crystal, symmetry, method, atomic volume [Å³/atom]
MgNiTi2O6, R3, PBEsol, 10.0